compound	symmetry	case	theory	remark	result
Cu2ZrTe3	C2/m	at 6 GPa	r2SCAN-L	-	density of states N(E) averaged over approximately EF ± 0.4 eV 0.129 states/eV per atom
ScTiZr₆Cu₄	I4mm	under biaxial strain of -1.2% in the (001) plane	SevenNet-l3i5 (machine-learned potential)	-	average volume per atom 18.8 Å^3/atom
NbAl	P4/nmm	-	WC	-	density of states N(E) averaged over approximately EF ± 0.2 eV 0.764 states/eV per atom; ⟨vF⟩ 3.795 10⁵ m/s
CsZnAs	P6̄m2	-	HSE06	-	calculated energy band gap 1.01 eV
CaPbC₄N₄S₄	C2	-	optB88-vdW	-	electron effective mass m* 0.84 m₀
Hf₂TiSe₆	R3̄	under biaxial strain of +1.5% in the (0001) plane	vdW-DF3-opt1	doubtful: the gap is so narrow that the bands may be crossed or inverted	calculated energy band gap 0.14 eV
ZrCoNiZn	F4̄3m	under uniaxial strain of +1% in the [111] direction	PET-OMat-S (machine-learned potential)	-	frequency of the lowest Γ-point optical mode (negative values denote imaginary frequencies) 147.9 cm^-1
Ag₂Ga₂SeSTe₂	C2	under biaxial strain of +1% in the (001) plane	MACE-MPA-0 (machine-learned potential)	-	average volume per atom 27.9 Å^3/atom
SnGeO₂	P4/nmm	under uniaxial strain of +2% in the [100] direction	r2SCAN+rVV10	-	c-axis lattice parameter 9.104 angstrom; volumetric mass density 6.020 g/cm^3; mean nearest-neighbour distance 2.122 angstrom; shortest Sn–neighbor distance in the first coordination shell 2.180 angstrom; maximum distance from Sn to its first-shell neighbors 2.199 angstrom; mean transverse normal strain -0.897 %
Ba₂AgP	R3̄m	-	PBEsol	doubtful	εs 18.3
NaGaSSe	I2₁2₁2₁	-	r2SCAN	-	average volume per atom 24.5 Å^3/atom
InGaBP₃	P6₃mc	under biaxial strain of -2% in the (0001) plane	sX-LDA	-	calculated energy band gap 0.20 eV